Compound & Space group & Functional & Remark & Result \\
\hline
NiPt$_9$Zn$_2$ & P4/mmm & r2SCAN & - & plasma energy 3.99 eV; √⟨v_F²⟩ 3.16 ×10⁵ m/s; ρλ 10.8 ×10⁻¹⁶ Ω m²; min. plasma freq. 3.61 eV; ħω_p (max) 4.17 eV; ρλ product along the best axis 9.87 ×10⁻¹⁶ Ω m² \\
Sc$_3$PdAl$_3$Sn$_2$ & P$\bar{6}$2m & r2SCAN & - & 5s orbital population per Sn atom (occupied states) 1.3; DOS-weighted average of E − E$_F$ over occupied Sn 5s states -8.42 eV; 5p orbital population per Sn atom (occupied states) 3.1; DOS-weighted average of E − E$_F$ over occupied Sn 5p states -3.29 eV \\
LiDy$_2$CuO$_2$Se$_2$ & P$\bar{4}$m2 & r2SCAN & 4f levels left out & hull distance 9 meV atom⁻¹; crystallographic density D$_x$ 7.41 g/cc \\
AgScW$_2$O$_8$ & C2/c & HSE06 & - & computed smallest valence-to-conduction band separation at the same k-point 3.51 eV; computed band-gap energy (incl. SOC) 3.29 eV; computed spin-orbit-corrected direct band-gap energy 3.45 eV \\
CaScZn4 & Pmmm & r2SCAN & - & mean Ca Bader volume 13.5 Å3; mean Sc Bader volume 12.5 Å3; mean Zn Bader volume 21.6 Å3 \\
Tm6SbO12 & R-3 & HSE06 & 4f levels left out & computed band gap in one spin channel 5.85 eV \\
Ag$_2$SbTe & Amm2 & r2SCAN & - & electronic DOS at the Fermi energy 0.34 per eV per atom \\
Zr2IrZn6 & P-3m1 & r2SCAN & - & interband contribution to ε$_2$ at 3 eV 16; interband contribution to ε$_2$ at 5 eV 8.8 \\
Sc$_6$Ru$_5$Ir & Immm & r2SCAN & - & real permittivity ε′ at 633 nm 5.0; imaginary relative permittivity (2nk) at 633 nm 7.8 \\
MnCu$_5$Au$_6$ & P2/m & r2SCAN & - & average QTAIM charge of Mn 1.03 e; average QTAIM charge of Cu 0.34 e; average QTAIM charge of Au -0.45 e \\
CaTi3O(PO4)3 & P21/m & r2SCAN+U & - & incompressibility 89 GPa \\
GaCrSbO$_6$ & P4$_2$nm & r2SCAN+U & - & hull distance 27 meV atom⁻¹; crystallographic density D$_x$ 6.07 g/cc; SOC-corrected formation energy -1.925 eV/atom \\